{"formula": "In3PSb2", "sg": "P-3m1", "case": "(11-20) surface, 8.0 Å film", "xc": "PBEsol", "nearest-neighbor distance averaged over all atoms [Å]": 2.782, "distance between the top and bottom atomic planes of the slab [Å]": 6.296, "separation of the closest pair of atoms [Å]": 2.612}
{"formula": "tetragonal Mn3V2Ta (101) surface", "sg": "P4/mmm", "case": "8.3 Å thin film", "xc": "r2SCAN", "nearest-neighbor distance averaged over all atoms [Å]": 2.386, "distance between the top and bottom atomic planes of the slab [Å]": 6.960, "separation of the closest pair of atoms [Å]": 2.246}
{"formula": "TiNaCs2Br6", "case": "(110)-oriented slab, about 8 Å thick, with iodine in place of the outermost bromine", "xc": "PBEsol", "nearest-neighbor distance averaged over all atoms [Å]": 2.858, "distance between the outermost atomic planes [Å]": 7.717, "minimum distance d_min from a substitution site to any atom in the rest of the slab [Å]": 2.673}
{"formula": "tetragonal Pd4IrMg5 (101) surface", "sg": "P4/mmm", "case": "9.3 Å thin film", "xc": "r2SCAN", "nearest-neighbor distance averaged over all atoms [Å]": 2.649, "distance between the top and bottom atomic planes of the slab [Å]": 8.521, "separation of the closest pair of atoms [Å]": 2.592}
{"formula": "monoclinic FeLiSi2O6 (110) surface", "sg": "C2/c", "case": "12.6 Å thin film", "xc": "HSE06", "remark": "not the ground state", "nearest-neighbor distance averaged over all atoms [Å]": 1.680, "distance between the top and bottom atomic planes of the slab [Å]": 12.62, "separation of the closest pair of atoms [Å]": 1.608}
{"formula": "orthorhombic SnIn2PdPt2Y3 (010) surface", "sg": "Amm2", "case": "13.3 Å thin film", "xc": "r2SCAN", "nearest-neighbor distance averaged over all atoms [Å]": 2.826, "distance between the top and bottom atomic planes of the slab [Å]": 11.63, "separation of the closest pair of atoms [Å]": 2.722}
{"formula": "tetragonal Ru3NbGe2 (101) surface", "sg": "P4/mmm", "case": "5.7 Å thin film", "xc": "r2SCAN", "nearest-neighbor distance averaged over all atoms [Å]": 2.518, "distance between the top and bottom atomic planes of the slab [Å]": 4.658, "separation of the closest pair of atoms [Å]": 2.495}
{"formula": "tetragonal ordered W0.5Mo0.5Pt2 (110) surface", "sg": "P4/mmm", "case": "7.8 Å thin film", "xc": "r2SCAN", "nearest-neighbor distance averaged over all atoms [Å]": 2.633, "distance between the top and bottom atomic planes of the slab [Å]": 5.819, "separation of the closest pair of atoms [Å]": 2.559}
{"formula": "monoclinic Zn2Hg2STe3 (010) surface", "sg": "Cm", "case": "6.5 Å thin film", "xc": "HSE06", "nearest-neighbor distance averaged over all atoms [Å]": 2.524, "distance between the top and bottom atomic planes of the slab [Å]": 4.987, "separation of the closest pair of atoms [Å]": 2.269}
{"formula": "BiNO4", "sg": "Aem2", "case": "sheet, 2 layers", "xc": "HSE06+D3", "nearest-neighbor distance averaged over all atoms [Å]": 1.565, "distance between the outermost atomic planes [Å]": 19.07, "mean interlayer distance [Å]": 10.05}
{"formula": "tetragonal silver tantalate (101) surface", "sg": "P4/mbm", "case": "6.4 Å thin film", "xc": "HSE06", "nearest-neighbor distance averaged over all atoms [Å]": 1.937, "distance between the top and bottom atomic planes of the slab [Å]": 6.306, "separation of the closest pair of atoms [Å]": 1.823}
{"formula": "tetragonal CuBaSi (100) surface", "sg": "P4/nmm", "case": "6.2 Å thin film", "xc": "r2SCAN", "nearest-neighbor distance averaged over all atoms [Å]": 2.636, "distance between the top and bottom atomic planes of the slab [Å]": 5.166, "separation of the closest pair of atoms [Å]": 2.402}
{"formula": "orthorhombic In4AuIrSr2 (010) surface", "sg": "Amm2", "case": "11.2 Å thin film", "xc": "r2SCAN", "nearest-neighbor distance averaged over all atoms [Å]": 2.853, "distance between the top and bottom atomic planes of the slab [Å]": 9.266, "separation of the closest pair of atoms [Å]": 2.693}
{"formula": "tetragonal Sc5Si3 (101) surface", "sg": "I4/mcm", "case": "11.9 Å thin film", "xc": "r2SCAN", "nearest-neighbor distance averaged over all atoms [Å]": 2.716, "distance between the top and bottom atomic planes of the slab [Å]": 10.76, "separation of the closest pair of atoms [Å]": 2.618}
{"formula": "orthorhombic InAg3 (001) surface", "sg": "Pmmn", "case": "5.1 Å thin film", "xc": "r2SCAN", "nearest-neighbor distance averaged over all atoms [Å]": 2.822, "distance between the top and bottom atomic planes of the slab [Å]": 3.033, "separation of the closest pair of atoms [Å]": 2.816}
{"formula": "GaAl2PAs2", "sg": "Immm", "case": "(001) surface, 22.7 Å film", "xc": "r2SCAN", "nearest-neighbor distance averaged over all atoms [Å]": 2.528, "distance between the top and bottom atomic planes of the slab [Å]": 20.89, "separation of the closest pair of atoms [Å]": 2.364}
{"formula": "Ba2MgAu", "case": "(110) film, about 8 Å thick (on the ordered crystal's own axes), with Ag for the outermost Au", "xc": "PBEsol", "nearest-neighbor distance averaged over all atoms [Å]": 3.411, "distance between the outermost atomic planes [Å]": 5.825, "minimum distance d_min from a substitution site to any atom in the rest of the slab [Å]": 3.284}
{"formula": "tetragonal MoTaN (110) surface", "sg": "P4/nmm", "case": "10.8 Å thin film", "xc": "r2SCAN", "nearest-neighbor distance averaged over all atoms [Å]": 2.155, "distance between the top and bottom atomic planes of the slab [Å]": 8.907, "separation of the closest pair of atoms [Å]": 2.072}
{"formula": "rhombohedral NiSrGe2 (11-20) surface", "sg": "R-3m", "case": "4.0 Å thin film", "xc": "r2SCAN", "nearest-neighbor distance averaged over all atoms [Å]": 2.586, "distance between the top and bottom atomic planes of the slab [Å]": 2.132, "separation of the closest pair of atoms [Å]": 2.358}
{"formula": "monoclinic Ir3Y (100) surface", "sg": "C2/m", "case": "8.6 Å thin film", "xc": "r2SCAN", "nearest-neighbor distance averaged over all atoms [Å]": 2.649, "distance between the top and bottom atomic planes of the slab [Å]": 7.166, "separation of the closest pair of atoms [Å]": 2.461}
{"formula": "tetragonal MnKSb (100) surface", "sg": "P4/nmm", "case": "6.8 Å thin film", "xc": "PBEsol", "remark": "not the ground state", "nearest-neighbor distance averaged over all atoms [Å]": 2.825, "distance between the top and bottom atomic planes of the slab [Å]": 5.257, "separation of the closest pair of atoms [Å]": 2.574}
{"formula": "Nb8Ni", "sg": "I4/mmm", "case": "(110) surface, 20.3 Å film", "xc": "r2SCAN", "nearest-neighbor distance averaged over all atoms [Å]": 2.758, "distance between the top and bottom atomic planes of the slab [Å]": 18.01, "separation of the closest pair of atoms [Å]": 2.680}
{"formula": "tetragonal V2TiN (100) surface", "sg": "P4/nmm", "case": "4.5 Å thin film", "xc": "r2SCAN", "nearest-neighbor distance averaged over all atoms [Å]": 2.059, "distance between the top and bottom atomic planes of the slab [Å]": 2.961, "separation of the closest pair of atoms [Å]": 1.840}
{"formula": "trigonal PdLi2Br6", "sg": "P-31m", "case": "2D sheet, 3 layers thick", "xc": "HSE06+D3", "nearest-neighbor distance averaged over all atoms [Å]": 2.514, "distance between the outermost atomic planes [Å]": 15.55, "mean interlayer distance [Å]": 6.336}